Within LDA, perovskite SrTiO3 with 1 Na for Sr and 1 F for O in 4 formula units (lowest arrangement found, stress-free, space group Cm, pseudocubic axes a ≤ b ≤ c) (remark: the same calculation in r2SCAN+rVV10 missed its lab check; the cell is polar, so this may be a frozen ferroelectric's response; omits the quantum motion that keeps real SrTiO3 non-polar) is found to have a soft-mode fraction of the ionic dielectric constant along a of 0.14.

Cl elimination from adsorbed SiH3Cl to adsorbed SiH3 on Si-terminated TaSi2(10-12) already carrying 9.2 Cl/nm² (1.53 nm² of surface per periodic cell) was studied in rev-vdW-DF2 (remark: not checked against measurements; the surface itself rearranges; the layer rearranges into a lower form than its reference; the layer rearranges into a higher form than its reference, and a lower one may exist; an adsorbed state may be short-lived; the layer has a lower arrangement that the search missed; may include a further rebuilding of the surface; the layer is metastable), where its reaction energy at infinite separation of the adsorbed species equals 1.31 eV.

the reaction Ru(acac)3* → Ru(CH3C(O)CHC(CH2)O)(acac)2* + H* on Ru(0001) precovered with 5.0 CH3 per nm² (1.59 nm² cell, acac: acetylacetonate) was studied in r²SCAN+rVV10//rev-vdW-DF2 (remark: the same calculation in rev-vdW-DF2 missed its lab check on clean surfaces' barriers), where its activation energy (Ea) relative to the adsorbed reactant state equals 0.19 eV and its change in transition-state energy from the clean surface, with both energies relative to the gas equals 2.31 eV.

one Ti adatom at the triangular-microfaceted B step of the Al(111) surface was studied in r²SCAN+rVV10 (remark: the adatom is metastable, as it's lower once it enters or rearranges the surface; functionals disagree on its spin), where its distance to the closest Al atom at the foot of the step equals 2.61 angstrom and its Hirshfeld local magnetic moment magnitude at the bottom of the step equals 1.34 Bohr magnetons.

Within transition-state theory with Eckart tunneling on CCSD(T)//ωB97X-D3(BJ), the gas-phase ligand-exchange reaction Al(CH3)2Cl + SiH(CH3)3 → AlH(CH3)2 + SiCl(CH3)3 (remark: not checked against measurements) is found to have a decadic logarithm of the reaction rate constant in cm³ per molecule per second at 100 °C in the high-pressure limit of -25.8, a decadic logarithm of the reaction rate constant in cm³ per molecule per second at 200 °C in the high-pressure limit of -23.6, a decadic logarithm of the reaction rate constant in cm³ per molecule per second at 300 °C in the high-pressure limit of -22.1 and a decadic logarithm of the reaction rate constant in cm³ per molecule per second at 400 °C in the high-pressure limit of -21.1.

An O atom (bonded to 3 Ga; 3.69 Å from the defect) at interstitial H (charge -1; as a hydroxyl; nearest metals Ga at 2.5 Å, Ga at 2.5 Å, Ga at 2.6 Å, Ga at 2.6 Å and Ga at 3.0 Å) in non-crystalline In-Ga oxide of metal composition In:Ga = 1:5 was studied in r²SCAN (remark: such values missed their lab check; a learned potential made the glass; metals trap two of the electrons, and in HSE06 such forms are almost never as stable as charge +1), where its NQCC C_Q for ¹⁷O equals 5.98 MHz and its electric-field-gradient (EFG) asymmetry η equals 0.55.

solid Re(C6H5O)(CO)3 (C6H5O has SMILES [O-]C=C1C=CC=C1) (molecular solid, space group: P21/c, formula units per primitive cell: 4) was studied in rev-vdW-DF2, where its mean Re–C bond distance equals 2.168 angstrom, its shortest intermolecular O···H distance equals 2.33 angstrom, its shortest intermolecular O···C distance equals 3.05 angstrom, its shortest intermolecular C···H distance equals 2.92 angstrom and its shortest intermolecular Re···O distance equals 4.12 angstrom.

Within PBEsol, Mn migration by the interstitial mechanism in zinc-blende GaAs in F-43m (path: the lowest for long-range travel, charge +1) (remark: a rival form or path lies close; the same calculation in r2SCAN missed its lab check) is found to have a minimum eigenvalue of ΔPij = Pij(saddle) − ⟨Pij(ground state)⟩, averaged over orientations, P being the elastic dipole tensor (positive for expansion) of -0.6 eV, an intermediate principal value of the saddle-point elastic dipole tensor relative to the orientation-averaged ground state (positive = expansive) of 2.0 eV and a max. principal value of the migration dipole tensor, transition state minus orientational average of the ground state (> 0 for expansion) of 2.3 eV.

Within HSE06 on r²SCAN+rVV10 geometries, 2H-phase MoSe2 (P63/mmc) with 2.08% Br-for-Se substitution (dopant concentration 6.7×10²⁰ cm⁻³) (layered bulk, neutral dopants in a periodic supercell, undoped r2SCAN+rVV10 lattice parameters, without SOC) (remark: not checked against measurements; unreliable, as the coarse k-mesh may polarize the carriers falsely; its carriers are neither clearly free nor bound) is found to have a valence-band-edge spin splitting ΔEv (minority − majority) of 0.010 eV and a CBM exchange splitting ΔEex (minority − majority) of 0.010 eV.

Within CCSD(T)//ωB97X-D3(BJ), the TaCl4 + OH dissociation channel of the isolated TaCl4(OH) molecule (remark: not checked against measurements) is found to have a bond dissociation energy (BDE) at 0 K of 4.38 eV.

Within B3LYP-D4/C-PCM with no outer waters, aqueous-phase [WF(OH)3(H2O)2] (distorted octahedral shape, total spin S = 1) is found to have a highest harmonic vibrational frequency of 3821 1/cm.

An O atom (neighbours In at 2.14 Å (which has 4 O), In at 2.21 Å (6 O), Zn at 2.28 Å (4 O), In at 2.33 Å (5 O)) in non-crystalline In-Zn oxide of metal composition In:Zn = 5:1 (no defects, quench no. 7, restructured to lower energy, spectral broadening 1 eV, energy calibration based on the experimental peak position of ZnO) was studied in LAK with a full core hole on r²SCAN geometries (remark: such values missed their lab check; a learned potential made the glass), where its O K-edge absorption threshold (taken at a cross-section of 0.25 Mb) equals 530.94 eV, its centre of gravity of the oxygen K-edge X-ray absorption spectrum over 528–548 eV equals 538.16 eV, its position of the 1st of 3 absorption peaks at the O K edge equals 532.4 eV, its O K-edge absorption peak energy (2nd of 3 peaks) equals 537.0 eV and its photon energy at the 3rd of 3 O K-edge absorption maxima equals 546.1 eV.